First-principles data

Compound  Space group  System  Functional  Remark  Result
wurtzite GaN  P63mc  Mn on Ga's site next to interstitial N, charge 0, spin 5/2, about C1 symmetry, nucleus: N with 1 N at 1.30 Å, 2 Ga at 1.96 to 1.98 Å and 1 Mn at 2.01 Å, part of the defect, 2.01 Å from the atom with the most spin  r²SCAN on HSE06 geometries  a state with opposed spins is lower; not HSE06's ground state; in a test radical the isotropic part was over 25% off the all-electron value  isotropic ¹⁴N hfcc 2.25 MHz; ¹⁴N dipolar HFCC A_dip (A∥ = A_iso + 2A_dip) 2.74 MHz
wurtzite AlN  P63mc  Zn on Al's site, charge +1, spin 1, about Cs symmetry, nucleus: N with 3 Al at 1.86 to 1.91 Å and 1 Zn at 1.92 Å, 3.27 Å from the atom with the most spin, mean of 2 alike  DFT-HSE06  -  isotropic ¹⁴N hfcc 2.25 MHz; ¹⁴N dipolar HFCC A_dip (A∥ = A_iso + 2A_dip) 3.78 MHz; ¹⁴N NQCC 1.76 MHz; EFG asymmetry (Vxx − Vyy)/Vzz 0.19; Voronoi spin population of the atom 0.175 electrons; net s-electron spin within the atom's projector augmented-wave sphere 0.004 electrons
cubic BN  -  S_N-Va_B pair, charge +1, spin 1/2, about Cs symmetry, nucleus: N with 3 B at 1.53 to 1.55 Å, with the most spin, mean of 2 alike  DD-PBE0 on HSE06 geometries  may be spin-contaminated  isotropic ¹⁴N hfcc 45.0 MHz; ¹⁴N dipolar HFCC A_dip (A∥ = A_iso + 2A_dip) 32.6 MHz; ¹⁴N NQCC 2.73 MHz; Voronoi spin population of the atom 0.595 electrons